Simulation summary

Compound, Symmetry, Case, Method, Remark, Total spin population on the Hf atoms [electrons], Total spin population on the O atoms [electrons], Total spin population on the W atoms [electrons]
o-HfO2, Pca21, "W on the Hf site (W_Hf), q = -3, S = 1/2, approximately C1 symmetry", DFT-HSE06, the electron may be partly the host's own, -0.02, 0.18, 0.85